First-principles data

[WC] hexagonal Ti3Sn, under an applied pressure of 12 GPa: density of states within about 0.2 eV of the Fermi level = 0.954 states/eV per atom
[DFT (PBE)] orthorhombic VNiAg (Imm2): volume = 13.8 Å³ per atom